[PET-OMat-S (machine-learned potential)] Co4CuTa in #216, point defect V(Co)⁰, 24-atom cell, from the pure elements: E_f = 1.22 eV
[DFT (LDA)] Sb3Y5 in #193, point defect V(Y)⁰ (15-fold site), 32-atom cell, Sb-rich (remark: doubtful: it includes the strain energy of another functional's geometry): E_f = 0.93 eV
[PET-OMat-S (machine-learned potential)] As2GaIn3N2 in #38, point defect V(In)⁰ (site 1 of 2), 32-atom cell, from the pure elements: E_f = 2.54 eV
[DFT-r2SCAN] Ba2Sr2Pd in P4/mmm, neutral Sr vacancy (10-fold site), 30-atom cell, from the pure elements: E_f = 1.61 eV
[WC] TiSiO4 (titanium orthosilicate) in #216, point defect V(O)⁰, 24-atom cell, from the pure elements: E_f = 5.55 eV
[DFT-r2SCAN] K3Nb2O9Ti in #164, point defect V(O)⁰ (next to 2 Nb), 30-atom cell, from the pure elements: E_f = -0.10 eV
[DFT-PBEsol] Ca5Ga3 in #69, point defect Ca(Ga)⁰ (site 2 of 3), 32-atom cell, Ga-rich: E_f = 2.59 eV
[DFT-r2SCAN] Al3As4In3P2 in #156, point defect P(As)⁰ (site 4 of 4), 48-atom cell, from the pure elements: E_f = -0.14 eV
[DFT-HSE06] AlCoFe7Nb3 in #156, point defect Co(Fe)⁰ (next to 6 Fe), 36-atom cell, from the pure elements (remark: not the ground state; doubtful: it includes the strain energy of another functional's geometry): E_f = -0.44 eV
[r2SCAN+D4] ordered Sb2Se1.5Te1.5, point defect V(Sb)⁰ (site 1 of 4) in a sheet, 20-atom cell, from the pure elements (remark: doubtful: it includes the strain energy of another functional's geometry): E_f = 1.96 eV
[rVV10] Ga5InSSe5 in #8, point defect Se(i)⁰, 36-atom cell, from the pure elements: E_f = 2.07 eV
[PET-OMat-S (machine-learned potential)] In3Al5P8 in R3m, neutral P vacancy (site 6 of 8), 48-atom cell, from the pure elements: E_f = 3.91 eV